Simulation summary

Q: What does rMS-RPBEl give for Mo incorporated on the Ta sublattice (MoTa) in TaRu3B (Pm-3m, cubic) (1 in 8)?
A: The density of states N(E) averaged over approximately EF ± 0.4 eV is 0.324 states/eV per atom.

Q: What does hybrid DFT (HSE06) give for a neutral vacancy on the Rh sublattice (VRh) in Rh3Pt (Pm-3m, cubic) (32-atom cell)?
A: The density of states N(E) averaged over approximately EF ± 0.4 eV is 0.990 states/eV per atom.

Task: estimate the DFT-PBEsol result for Al incorporated on the Zn sublattice (AlZn) (4-fold site) in Sr2Au4Zn3Ga (C222, orthorhombic) (1 in 9).
Answer: density of states N(E) averaged over approximately EF ± 0.4 eV 0.433 states/eV per atom

Q: What does DFT-PBEsol give for In incorporated on the Ni sublattice (InNi) in L12 trinickel silicide (1 in 24)?
A: The density of states N(E) averaged over approximately EF ± 0.4 eV is 0.502 states/eV per atom.

Q: What does rVV10 give for W2MoVTe8 (Imm2, orthorhombic)?
A: The density of states N(E) averaged over approximately EF ± 0.4 eV is 0.414 states/eV per atom, the degree of spin polarisation around EF is -11.58 % and the maximum atom-resolved spin moment is 0.731 Bohr magnetons.

Task: estimate the rVV10 result for Hf incorporated on the Ta sublattice (HfTa) in Ta3Ni (Pm-3n, cubic) (1 in 24).
Answer: density of states N(E) averaged over approximately EF ± 0.4 eV 0.965 states/eV per atom

Task: estimate the hybrid DFT (HSE06) result for a neutral N interstitial defect (N_i) in Ba3In3Ga2 (P63/mmc, hexagonal) (32-atom cell).
Answer: density of states N(E) averaged over approximately EF ± 0.4 eV 0.384 states/eV per atom

Q: What does DFT-PBEsol give for neutral C on the N site (CN) in TiHf2C2N (P3m1, trigonal) (24-atom cell)?
A: The density of states N(E) averaged over approximately EF ± 0.4 eV is 0.211 states/eV per atom.